{"compound": "Mg3B2O6", "space_group": "Pnnm", "method": "DFT (r2SCAN)", "lattice vibrational free energy at 50 K [meV atom⁻¹]": 100, "lattice vibrational free energy at 100 K [meV atom⁻¹]": 99, "lattice vibrational free energy at 200 K [meV atom⁻¹]": 95, "lattice vibrational free energy at 298 K [meV atom⁻¹]": 85, "lattice vibrational free energy at 600 K [meV atom⁻¹]": 25, "lattice vibrational free energy at 1000 K [meV atom⁻¹]": -105}
{"compound": "ZnCd2Se2S", "space_group": "Cmc2_1", "method": "r²SCAN+rVV10", "lattice vibrational free energy at 50 K [meV atom⁻¹]": 27, "lattice vibrational free energy at 100 K [meV atom⁻¹]": 21, "lattice vibrational free energy at 200 K [meV atom⁻¹]": -3, "lattice vibrational free energy at 298 K [meV atom⁻¹]": -37, "lattice vibrational free energy at 600 K [meV atom⁻¹]": -187, "lattice vibrational free energy at 1000 K [meV atom⁻¹]": -445}
{"compound": "Ni2P", "space_group": "P-62m", "method": "DFT (r2SCAN)", "lattice vibrational free energy at 50 K [meV atom⁻¹]": 41, "lattice vibrational free energy at 100 K [meV atom⁻¹]": 38, "lattice vibrational free energy at 200 K [meV atom⁻¹]": 23, "lattice vibrational free energy at 298 K [meV atom⁻¹]": -1, "lattice vibrational free energy at 600 K [meV atom⁻¹]": -117, "lattice vibrational free energy at 1000 K [meV atom⁻¹]": -330}
{"compound": "AgCu4Er", "space_group": "F-43m", "method": "DFT (r2SCAN)", "lattice vibrational free energy at 50 K [meV atom⁻¹]": 26, "lattice vibrational free energy at 100 K [meV atom⁻¹]": 22, "lattice vibrational free energy at 200 K [meV atom⁻¹]": 0.0, "lattice vibrational free energy at 298 K [meV atom⁻¹]": -33, "lattice vibrational free energy at 600 K [meV atom⁻¹]": -177, "lattice vibrational free energy at 1000 K [meV atom⁻¹]": -427}
{"compound": "ZnAgPS4", "space_group": "I-4", "method": "DFT (r2SCAN)", "lattice vibrational free energy at 50 K [meV atom⁻¹]": 43, "lattice vibrational free energy at 100 K [meV atom⁻¹]": 39, "lattice vibrational free energy at 200 K [meV atom⁻¹]": 21, "lattice vibrational free energy at 298 K [meV atom⁻¹]": -6, "lattice vibrational free energy at 600 K [meV atom⁻¹]": -129, "lattice vibrational free energy at 1000 K [meV atom⁻¹]": -351}
{"compound": "LaMgB3O7", "space_group": "Cmme", "method": "DFT (r2SCAN)", "lattice vibrational free energy at 50 K [meV atom⁻¹]": 107, "lattice vibrational free energy at 100 K [meV atom⁻¹]": 106, "lattice vibrational free energy at 200 K [meV atom⁻¹]": 102, "lattice vibrational free energy at 298 K [meV atom⁻¹]": 92, "lattice vibrational free energy at 600 K [meV atom⁻¹]": 36, "lattice vibrational free energy at 1000 K [meV atom⁻¹]": -87}
{"compound": "Ba3Si2As4", "space_group": "C2/c", "method": "r²SCAN+rVV10", "lattice vibrational free energy at 50 K [meV atom⁻¹]": 29, "lattice vibrational free energy at 100 K [meV atom⁻¹]": 23, "lattice vibrational free energy at 200 K [meV atom⁻¹]": 0.0, "lattice vibrational free energy at 298 K [meV atom⁻¹]": -35, "lattice vibrational free energy at 600 K [meV atom⁻¹]": -182, "lattice vibrational free energy at 1000 K [meV atom⁻¹]": -437}
{"compound": "ULi2Br6", "space_group": "C2/m", "method": "r²SCAN+U", "lattice vibrational free energy at 50 K [meV atom⁻¹]": 20, "lattice vibrational free energy at 100 K [meV atom⁻¹]": 11, "lattice vibrational free energy at 200 K [meV atom⁻¹]": -19, "lattice vibrational free energy at 298 K [meV atom⁻¹]": -60, "lattice vibrational free energy at 600 K [meV atom⁻¹]": -232, "lattice vibrational free energy at 1000 K [meV atom⁻¹]": -519}
{"compound": "HgCuAgGeS4", "space_group": "I-4", "method": "DFT (r2SCAN)", "lattice vibrational free energy at 50 K [meV atom⁻¹]": 32, "lattice vibrational free energy at 100 K [meV atom⁻¹]": 27, "lattice vibrational free energy at 200 K [meV atom⁻¹]": 4, "lattice vibrational free energy at 298 K [meV atom⁻¹]": -28, "lattice vibrational free energy at 600 K [meV atom⁻¹]": -170, "lattice vibrational free energy at 1000 K [meV atom⁻¹]": -418}
{"compound": "PtPdSr2O6", "space_group": "R-3", "method": "DFT (r2SCAN)", "lattice vibrational free energy at 50 K [meV atom⁻¹]": 54, "lattice vibrational free energy at 100 K [meV atom⁻¹]": 52, "lattice vibrational free energy at 200 K [meV atom⁻¹]": 39, "lattice vibrational free energy at 298 K [meV atom⁻¹]": 17, "lattice vibrational free energy at 600 K [meV atom⁻¹]": -87, "lattice vibrational free energy at 1000 K [meV atom⁻¹]": -283}
{"compound": "NiCa4O6", "space_group": "R-3c", "method": "r²SCAN+U", "lattice vibrational free energy at 50 K [meV atom⁻¹]": 62, "lattice vibrational free energy at 100 K [meV atom⁻¹]": 62, "lattice vibrational free energy at 200 K [meV atom⁻¹]": 54, "lattice vibrational free energy at 298 K [meV atom⁻¹]": 39, "lattice vibrational free energy at 600 K [meV atom⁻¹]": -44, "lattice vibrational free energy at 1000 K [meV atom⁻¹]": -211}
{"compound": "delta′-NbN", "space_group": "P63/mmc", "method": "DFT (r2SCAN)", "lattice vibrational free energy at 50 K [meV atom⁻¹]": 73, "lattice vibrational free energy at 100 K [meV atom⁻¹]": 72, "lattice vibrational free energy at 200 K [meV atom⁻¹]": 67, "lattice vibrational free energy at 298 K [meV atom⁻¹]": 54, "lattice vibrational free energy at 600 K [meV atom⁻¹]": -18, "lattice vibrational free energy at 1000 K [meV atom⁻¹]": -169}
{"compound": "wurtz-kesterite SnCoLi2S4", "method": "DFT (r2SCAN)", "lattice vibrational free energy at 50 K [meV atom⁻¹]": 44, "lattice vibrational free energy at 100 K [meV atom⁻¹]": 41, "lattice vibrational free energy at 200 K [meV atom⁻¹]": 27, "lattice vibrational free energy at 298 K [meV atom⁻¹]": 4, "lattice vibrational free energy at 600 K [meV atom⁻¹]": -109, "lattice vibrational free energy at 1000 K [meV atom⁻¹]": -316}
{"compound": "SnHfNi2O6", "space_group": "R3", "method": "r²SCAN+U", "lattice vibrational free energy at 50 K [meV atom⁻¹]": 66, "lattice vibrational free energy at 100 K [meV atom⁻¹]": 64, "lattice vibrational free energy at 200 K [meV atom⁻¹]": 56, "lattice vibrational free energy at 298 K [meV atom⁻¹]": 41, "lattice vibrational free energy at 600 K [meV atom⁻¹]": -43, "lattice vibrational free energy at 1000 K [meV atom⁻¹]": -211}
{"compound": "W2BaO6", "space_group": "C2/m", "method": "r²SCAN+U", "lattice vibrational free energy at 50 K [meV atom⁻¹]": 64, "lattice vibrational free energy at 100 K [meV atom⁻¹]": 61, "lattice vibrational free energy at 200 K [meV atom⁻¹]": 49, "lattice vibrational free energy at 298 K [meV atom⁻¹]": 29, "lattice vibrational free energy at 600 K [meV atom⁻¹]": -69, "lattice vibrational free energy at 1000 K [meV atom⁻¹]": -254}
{"compound": "triclinic NdBO3", "method": "DFT (r2SCAN)", "lattice vibrational free energy at 50 K [meV atom⁻¹]": 92, "lattice vibrational free energy at 100 K [meV atom⁻¹]": 90, "lattice vibrational free energy at 200 K [meV atom⁻¹]": 82, "lattice vibrational free energy at 298 K [meV atom⁻¹]": 67, "lattice vibrational free energy at 600 K [meV atom⁻¹]": -11, "lattice vibrational free energy at 1000 K [meV atom⁻¹]": -165}